An O atom (bonded to 3 In and 1 Zn at 2.04 to 2.24 Å) in InGaZnO$_4$ in a low-density amorphous state at 5.24 g/cm³ (defect-free, quenched sample 6) was studied in HSE06 on r2SCAN geometries (remark: such values missed their lab check; a learned potential made the glass), where its oxygen-17 quadrupolar coupling C_Q equals 2.08 MHz.